Calculated properties

(100) CrO4Sn surface (I-4m2), slab thickness = 5.7 Å by HSE => net magnetic moment 0.33 μB/atom
(110) thortveitite-type As2Co2O7 surface, slab thickness = 14.9 Å by r²SCAN => net magnetic moment 0.55 μB/atom
C3OTi4 (Cmmm), neutral titanium vacancy defect (next to 4 C and 2 O), 32-atom simulation cell, with respect to the elemental phases by vdW-DF3-opt2 (remark: doubtful: it includes the strain energy of another functional's geometry) => formation energy 5.17 eV
InSe3Y4 (I4/mmm) by HSEsol => elastic constant C33 186.6 GPa, elastic constant C44 29.03 GPa, Poisson's ratio (Hill average) 0.251, longitudinal speed of sound in a polycrystal 4.787 km/s, transverse speed of sound in a polycrystal 2.760 km/s, elastic Debye temperature 313.5 K
(101) NbSbSi surface (P4/nmm), slab thickness = 9.9 Å by GGA-PBEsol => work function 4.76 eV
(10-11) O3ScY surface (R-3), slab thickness = 18.2 Å by GGA-PBEsol => computed smallest direct gap 3.345 eV
Ag9Al2Sn (P4/mmm), neutral silver vacancy defect (site 3 of 4), 24-atom simulation cell, with respect to the elemental phases by WC (remark: doubtful: it includes the strain energy of another functional's geometry) => formation energy 1.08 eV
Hf2S8VZr (P2/m), chlorine dopant on a sulfur site (next to 2 Hf and 1 V), substitution level 1/16 by PBEsol+DMFT => largest lasting moment of a d shell in the paramagnet 1.813 μB, largest instantaneous moment of a d shell 2.271 μB
Y2Cu4GaAl3 (P-4m2), Ge substituting for Ga, 1 in 4 by BEEF-vdW (remark: doubtful: it includes the strain energy of another functional's geometry) => substitution energy -0.03 eV
AgSe3SrY (P21/m) by GGA-PBEsol => bulk modulus 48 GPa
FeIr2Pt (I-4m2), (100) surface, 3.8 Å film by HSE (remark: doubtful: it includes the strain energy of another functional's geometry) => surface energy 2.41 J/m2
AgH4K3 (Imm2) by M05 => onset of strong absorption (10 per μm) 4.375 eV, reflectance at 589 nm 8.619 %, refractive index at 589 nm 1.831, extinction coefficient at 589 nm 0.000, refractive index at 193 nm 1.587, extinction coefficient at 193 nm 1.082
Bi3InSe6 (Cm), hafnium dopant on a bismuth site (site 1 of 3), substitution level 1/9 by r2SCAN+D3(BJ) (remark: doubtful) => net spin moment of the cell 0.996 μB
(001) CrRu3 surface (Pmmn), slab thickness = 4.6 Å by r2SCAN+rVV10 => density of states within about 0.2 eV of the Fermi level 1.223 states/eV per atom
AuCu2InSn4 (P-3m1), (10-10) surface, 11.3 Å film by PET-OMAD-S (machine-learned potential) => surface energy 0.66 J/m2
Pd2Si2Y, (100)-cut slab, t ≈ 8 Å, outermost Pd atoms replaced with Ni by r²SCAN => work function 4.17 eV